Task: estimate the HSE12 result for a Sc_Ti center in monoclinic TiAg4 (C2/m) (sublattice concentration 1/6).
Answer: DOS within ~0.4 eV of EF 0.317 states/eV per atom

Q: What does hybrid DFT (HSE06) give for a (100)-oriented surface of tetragonal BaPd2P4 (I4/mmm) (13.6 Å slab)?
A: The workfunction is 4.28 eV.

Task: estimate the DFT (r2SCAN) result for a sheet of monoclinic ScBi2SbSe6 (Cm) (1-layer) (remark: doubtful: it includes the strain energy of another functional's geometry).
Answer: enthalpy of formation -0.75 eV atom⁻¹

Q: What does hybrid DFT (HSE06) give for a (010) film of Ta3Mo2Rh (t_film ≈ 13 Å, surface ∥ parent {110}_cubic, outermost Mo → W)?
A: The DOS within ~0.2 eV of EF is 0.553 states/eV per atom.

Task: estimate the hybrid DFT (HSE06) result for the (110) surface of Mg4Sc3Ag (P4/mmm) (12.3 Å film).
Answer: DOS within ~0.2 eV of EF 0.670 states/eV per atom

Q: What does hybrid DFT (HSE06) give for a (110)-oriented surface of tetragonal Pd2GeSi (P4mm) (4.8 Å slab) (remark: doubtful: it includes the strain energy of another functional's geometry)?
A: The surface energy per unit area is 0.69 J/m2.

Task: estimate the DFT (r2SCAN) result for a (010)-oriented surface of monoclinic Sr2AlGeP (P21/m) (4.2 Å slab).
Answer: conduction band minimum below the vacuum level 1.81 eV

Q: What does AM05 give for cubic LaYCu2 (Fm-3m)?
A: The DOS within ~0.4 eV of EF is 0.918 states/eV per atom.

Q: What does HSE12s give for the (11-20) surface of ScZrN2 (R-3m) (6.4 Å film)?
A: The workfunction is 2.71 eV.

Task: estimate the DFT (PBEsol) result for an As_Si center (site 1 of 2) in orthorhombic SrCaAuSi3 (Fmmm) (sublattice concentration 1/12).
Answer: ΔE_sub -0.07 eV

Q: What does DFT (PBEsol) give for a (001)-oriented surface of monoclinic FeCr2S4 (C2/m) (10.2 Å slab)?
A: The total magnetic moment per atom is 0.43 μB/atom.

Q: What does r2SCAN+SOC give for tetragonal Hf2MoSi2 (P4/mbm)?
A: The DOS within ~0.4 eV of EF is 0.318 states/eV per atom.